Task: estimate the HSE result for cesium lead bromide (R3̄c, rhombohedral) (+3% biaxial (0001) strain at constant perpendicular cell length).
Answer: theoretical minimum direct band gap 2.715 eV, strain energy Es 10.32 meV/atom and mean biaxial stress (tension positive) 1.227 GPa

Q: What does HISS give for Si2CN4 (Aea2) (+1.2% uniaxial strain along [100])?
A: The theoretical minimum direct band gap is 6.655 eV, the strain energy Es is 0.974 meV/atom and the uniaxial stress σ (positive in tension) is 1.980 GPa.

As measured, unstrained CdSnO3 (ilmenite, R-3) has a band gap of 3.07 eV.
Q: What does GGA-PBEsol give for ilmenite-type cadmium metastannate (uniaxial strain ε = +0.75% along [112̄0])?
A: The theoretical minimum direct band gap is 1.163 eV.

Q: What does HSE give for LuCuO₂ (P6₃/mmc, hexagonal) (-1.5% biaxial (101̄0) strain at constant perpendicular cell length)?
A: The theoretical minimum direct band gap is 4.072 eV.